Within HSE12s, Si4C (space group I41/amd) is found to have a D(E) averaged from about 0.2 eV below to about 0.2 eV above E_F of 0.042 states/eV per atom.
Within vdW-DF-cx, the hexagonal LaPdCd (10-10) surface (space group P-62m, hexagonal) (film thickness 19.8 Å) is found to have a D(E) averaged from about 0.2 eV below to about 0.2 eV above E_F of 0.744 states/eV per atom.
Within GGA-PBEsol, the orthorhombic ZrIrGa2 (010) surface (space group Cmcm, orthorhombic) (film thickness 9.7 Å) is found to have a D(E) averaged from about 0.2 eV below to about 0.2 eV above E_F of 0.632 states/eV per atom.
The (100) surface of Zr4N5 (space group I4/m) (10.8 Å film) was studied in HSE, where its D(E) averaged from about 0.2 eV below to about 0.2 eV above E_F equals 0.129 states/eV per atom.
Within PBEsol+SOC, the tetragonal NiAu3 (110) surface (space group P4/mmm, tetragonal) (film thickness 4.1 Å) is found to have a D(E) averaged from about 0.2 eV below to about 0.2 eV above E_F of 1.076 states/eV per atom, a maximum atom-resolved spin moment of 0.432 Bohr magnetons and a max. abs. orbital moment on a single atom of 0.087 Bohr magnetons.
the monoclinic SrY2Ni4Ga2 (001) surface (space group C2/m, monoclinic) (film thickness 7.8 Å) was studied in vdW-DF2 (remark: doubtful), where its D(E) averaged from about 0.2 eV below to about 0.2 eV above E_F equals 0.651 states/eV per atom.
A (11-20) film of PtAu3 (about 7 Å thick ({110} on the underlying cubic axes)) was studied in GGA-PBEsol (remark: doubtful), where its D(E) averaged from about 0.2 eV below to about 0.2 eV above E_F equals 0.508 states/eV per atom.
Within HSE, the tetragonal CePdAl3 (100) surface (space group I4mm, tetragonal) (film thickness 8.5 Å) is found to have a D(E) averaged from about 0.2 eV below to about 0.2 eV above E_F of 0.806 states/eV per atom.
rhombohedral ZnSnSbBi (space group R3m, rhombohedral) was studied in DFT-LDA, where its D(E) averaged from about 0.2 eV below to about 0.2 eV above E_F equals 0.192 states/eV per atom and its Fermi-surface average of v_F equals 5.616 10⁵ m/s.
Ti2IrSi2 (space group P4/mbm) was studied in HISS, where its D(E) averaged from about 0.2 eV below to about 0.2 eV above E_F equals 0.311 states/eV per atom.
the tetragonal TaRu2Ge (100) surface (space group I4/mmm, tetragonal) (film thickness 6.2 Å) was studied in r²SCAN, where its D(E) averaged from about 0.2 eV below to about 0.2 eV above E_F equals 0.921 states/eV per atom.
the tetragonal CaNi4Sb2 (100) surface (space group I4/mcm, tetragonal) (film thickness 7.6 Å) was studied in r²SCAN+rVV10, where its D(E) averaged from about 0.2 eV below to about 0.2 eV above E_F equals 0.769 states/eV per atom.
tetragonal La5RuTe4 (space group I4/m, tetragonal) was studied in HSE, where its D(E) averaged from about 0.2 eV below to about 0.2 eV above E_F equals 0.662 states/eV per atom.
hexagonal Mg6MnGa2 (space group P-62m, hexagonal) was studied in r²SCAN (remark: not the ground state), where its D(E) averaged from about 0.2 eV below to about 0.2 eV above E_F equals 0.475 states/eV per atom, its spin polarization P close to the Fermi level equals -28.18 % and its maximum atom-resolved spin moment equals 4.128 Bohr magnetons.
Within r²SCAN, the (100) surface of LaNi9In2 (space group P4/mbm) (12.3 Å film) is found to have a D(E) averaged from about 0.2 eV below to about 0.2 eV above E_F of 0.919 states/eV per atom, a spin polarization P close to the Fermi level of -50.21 % and a maximum atom-resolved spin moment of 0.657 Bohr magnetons.
Within r²SCAN, a (100) thin film of BaMnN3 (~8 Å thick, indexed on the ordered crystal's axes, outermost Mn replaced by Re) is found to have a D(E) averaged from about 0.2 eV below to about 0.2 eV above E_F of 0.397 states/eV per atom.